DFT results

## AcITl, neutral Tl on the I site in a sheet, 24 atoms/cell
BEEF-vdW results
CBM depth below vacuum: 3.88 eV

## FeB-type hafnium monosilicide
optB88-vdW results
near-Fermi-level density of states (DOS, window half-width ≈ 0.4 eV): 0.277 states/eV per atom

## Ir4NiW5 (space group P4/mmm, No. 123), (110) facet, 7.7 Å thick film
DFT (PBEsol) results
E_surf: 3.67 J m-2

## Ge2Si7Sn3 (space group P3m1, No. 156)
HSE06 hybrid DFT results
calculated widest band gap in the vicinity of the Fermi level: 0.708 eV
calculated E_LUMO − E_HOMO: 0.708 eV

## Au4Ca3Sc (space group P4/mmm, No. 123), Zn at the Au position (14-fold site), 1 out of 16
r2SCAN meta-GGA results
remark: doubtful
near-Fermi-level density of states (DOS, window half-width ≈ 0.4 eV): 0.575 states/eV per atom

## NiPt2Si3Ti3 (space group P3m1, No. 156)
DFT (PBEsol) results
remark: without LO-TO splitting
ω_max(Γ): 344 cm-1

## AlMoTi2 (space group P4/mmm, No. 123), (110) facet, 11.4 Å thick film
rev-vdW-DF2 results
near-Fermi-level density of states (DOS, window half-width ≈ 0.2 eV): 1.037 states/eV per atom

## ordered PbSe0.8Te0.2 (space group I4/mmm, No. 139), (100) facet, 8.7 Å thick film
HISS results
CBM depth below vacuum: 3.58 eV

## GdCuCd (space group P31m), Zn substituting for Cu (6-fold site), 1 in 9
DFT (PBEsol) results
lattice constant a: 7.347 angstrom
c lattice constant: 3.956 angstrom
average distance from the dopant site to its 6 nearest neighbors: 2.721 angstrom
change in cell volume per atom: 0.646 %

## BrLuS (space group Pmmn, No. 59), neutral H at an interstitial site, 24 atoms/cell
HLE17 results
total magnetic moment per cell: 1 μ_B
highest spin magnetic moment among all atomic sites: 0.283 μ_B

## Cu3SiTi2 (space group P6_3/mmc, No. 194), (10-10) facet, 4.2 Å thick film
r2SCAN meta-GGA results
total magnetic moment per atom: 0.62 μB per atom

## Au2Ag3 (space group Immm)
MACE-MPA-0 (machine-learned potential) results
average volume per atom: 18.0 A^3/atom